DFT (r2SCAN) run on triclinic Li3V(SO4)3 in #2 (remark: the magnetic order is undecided) finished: net magnetic moment μ = 0.1 μB per atom
r2SCAN+rVV10 run on trigonal Cs3Y6Sb2AsTe6 in #162 finished: net magnetic moment μ = 0.0 μB per atom
DFT (r2SCAN) run on tetragonal Ag3SiO4 in #129 finished: net magnetic moment μ = 0.1 μB per atom
DFT (r2SCAN) run on orthorhombic V4Ni2Pt3 in #71 finished: net magnetic moment μ = 0.0 μB per atom
DFT (r2SCAN) run on monoclinic Mg2TaN3 in #15 finished: net magnetic moment μ = 0.0 μB per atom
r2SCAN+rVV10 run on monoclinic Cd2Zn5I12 in #11 finished: net magnetic moment μ = 0.0 μB per atom
r2SCAN+rVV10 run on cubic Nd3Cu3Sb4 in #220 (remark: 4f moments left out) finished: net magnetic moment μ = 0.0 μB per atom
DFT (r2SCAN) run on monazite-type NdVO4 (remark: 4f moments left out) finished: net magnetic moment μ = 0.0 μB per atom
r2SCAN+rVV10 run on trigonal Nb2SiS6 in #164 finished: net magnetic moment μ = 0.0 μB per atom
hybrid DFT (HSE06) run on tetragonal ErCuO2 in #141 (remark: 4f moments left out) finished: net magnetic moment μ = 0.0 μB per atom
r2SCAN+rVV10 run on KSr2Cr4P4 in I4mm finished: net magnetic moment μ = 0.0 μB per atom
DFT (r2SCAN) run on hexagonal Ba4Eu4Zn3PtO15 in #186 (remark: the magnetic order is undecided) finished: net magnetic moment μ = 0.9 μB per atom
r2SCAN+rVV10 run on monoclinic KBa3SbTe2 in #9 finished: net magnetic moment μ = 0.0 μB per atom
DFT (r2SCAN) run on marcasite-type RuP2 in #58 finished: net magnetic moment μ = 0.0 μB per atom
DFT (r2SCAN) run on triclinic Ga2GeO5 in #2 finished: net magnetic moment μ = 0.0 μB per atom
DFT (r2SCAN) run on monoclinic Ni3PtSi4 in #11 finished: net magnetic moment μ = 0.0 μB per atom
DFT (r2SCAN) run on tetragonal Ce2AsO2 in #139 (remark: the magnetic order is undecided) finished: net magnetic moment μ = 0.0 μB per atom
DFT (r2SCAN) run on Ba3Nb2O7 in I4/mmm finished: net magnetic moment μ = 0.0 μB per atom
DFT (r2SCAN) run on hexagonal Ba5(BO3)3Br in #176 finished: net magnetic moment μ = 0.0 μB per atom
DFT (r2SCAN) run on orthorhombic BaZrN2 in #33 finished: net magnetic moment μ = 0.0 μB per atom
r2SCANh run on monoclinic V2Si4O13 in #5 finished: net magnetic moment μ = 0.0 μB per atom
r2SCAN+U run on tetragonal Ba4Cu3ReO12 in #139 (remark: the magnetic order is undecided) finished: net magnetic moment μ = 0.1 μB per atom
DFT (r2SCAN) run on monoclinic LiLa2NbO6 in #14 finished: net magnetic moment μ = 0.0 μB per atom
DFT (r2SCAN) run on rhombohedral ordered K0.5Na0.5Ga0.5Al0.5F3 in #160 finished: net magnetic moment μ = 0.0 μB per atom
DFT (r2SCAN) run on CoTaTe2 in P21/c finished: net magnetic moment μ = 0.0 μB per atom
DFT (r2SCAN) run on tetragonal BeGa2GeAs4 in #121 finished: net magnetic moment μ = 0.0 μB per atom
DFT (PBEsol) run on cubic ordered WIrIn0.75Ga0.25 in #215 finished: net magnetic moment μ = 0.0 μB per atom
r2SCAN+rVV10 run on zircon-type YVO4 finished: net magnetic moment μ = 0.0 μB per atom
DFT (r2SCAN) run on GdY2Sc2ZrO12 in P1 (remark: the magnetic order is undecided) finished: net magnetic moment μ = 0.4 μB per atom
DFT (PBEsol) run on cubic KFeO2 in #198 finished: net magnetic moment μ = 0.0 μB per atom
hybrid DFT (HSE06) run on cubic La3YO6 in #206 finished: net magnetic moment μ = 0.0 μB per atom
r2SCAN+D4 run on Nb2Sb3S4 in P-1 (remark: the magnetic order is undecided) finished: net magnetic moment μ = 0.0 μB per atom